- Na2YScTe4 (P2/m): DFT-HSE06 average bond length from Na to its 6 closest atoms 3.236 Å
- Na2LiFe3O6 (C2/m): DFT-HSE06 average bond length from Na to its 6 closest atoms 2.318 Å, average bond length from Li to its 6 closest atoms 2.276 Å
- NaFeS2 (C2/m): DFT-r2SCAN (remark: not the ground state; doubtful) average bond length from Na to its 6 closest atoms 2.975 Å